First-principles data

When a Zn atom (bonded to 4 O at 1.91 to 1.97 Å) in amorphous InGaZnO4 of low density (5.53 g/cm³) (defect-free, quenched sample 1) is calculated with r²SCAN with semicore states (remark: such values missed their lab check; a learned potential made the glass), the quadrupole coupling C_Q of ⁶⁷Zn is 45.1 MHz.